DFT results

r2SCAN predicts that defect complex of an oxygen vacancy and an added nitrogen atom near the a-HfO<sub>2</sub>/a-InGa<sub>3</sub>Zn<sub>2</sub>O<sub>8</sub> heterointerface (1.0 Å into the amorphous HfO2 from interface 1) (remark: one site in one model; includes a wider rearrangement of the stack; a lower structure may be missing; the defect moves or rebonds away from this site; not checked against measurements) has a passivation energy with respect to molecular N<sub>2</sub> for E<sub>F</sub> at midgap of amorphous InGa<sub>3</sub>Zn<sub>2</sub>O<sub>8</sub> (exothermic < 0) of 0.55 eV and an E<sub>reaction</sub> (passivation by NH<sub>3</sub>, −3/2 H<sub>2</sub>) at E<sub>F</sub> = E<sub>midgap</sub> of a-InGa<sub>3</sub>Zn<sub>2</sub>O<sub>8</sub>, negative for exothermic of 1.54 eV.